Simulation summary

crystal	symmetry	system	method	remark	result
Ir2Pt	I4/mmm	(100) surface, 6.8 Å film	HSEsol+SOC	-	theoretical VBM–CBM gap 0.0 eV
Rb₂LaOsO₆ (rubidium lanthanum osmium oxide)	Fm3̄m	-	DFT-PBEsol	-	volume per atom 15 Å³ per atom
Ni-Ag-Au-In compound Ni₇AgAu₄In₄	P4̄3m	-	DFT-PBEsol	-	heat of formation -0.1 eV atom⁻¹
Sr-Ag-Bi compound SrAgBi	Pnma	(010)-oriented surface, 9.9 Å film	DFT-HSE06	-	electron affinity χ 3.4 eV
Cs2PuO2Cl4	C2/m	-	HSEsol	-	theoretical VBM–CBM gap 2.8 eV
Cd3Ga2GeO8	Cm	neutral Cd vacancy (site 3 of 3), 28-atom cell, from the pure elements	AM05	doubtful: it includes the strain energy of another functional's geometry	formation energy 4.9 eV
ordered In₀.₆Al₀.₄As₀.₂Sb₀.₈(100) surface	C2	14.9 Å film	DFT-PBEsol	-	E_vac − E_VBM 4.9 eV
Mg-Y compound Mg₅Y	R32	(101̄0)-oriented surface, 6.4 Å film	mTASK	-	vacuum work function 3.4 eV
ordered AlP₀.₅As₀.₅	R3m	neutral aluminum-on-phosphorus antisite defect (site 2 of 4), 48-atom cell, from the pure elements	DFT-r2SCAN	-	formation energy 4.6 eV
Cr-Pd-Au compound CrPd₂Au	P4/mmm	nickel on the chromium site, 1 in 8	DFT-PBEsol	doubtful	substitution energy 0.4 eV
Sr3As2	Immm	(010) surface, 6.0 Å film	sX-LDA	-	theoretical VBM–CBM gap 0.7 eV
RbK₂LaI₆ (rubidium potassium lanthanum iodide)	R3	neutral lanthanum-on-potassium antisite defect (site 2 of 2), 30-atom cell	DFT-HSE06	-	theoretical largest spacing between adjacent energy levels near the Fermi level 3.519 eV; theoretical energy separation between the highest filled and lowest empty states 0.572 eV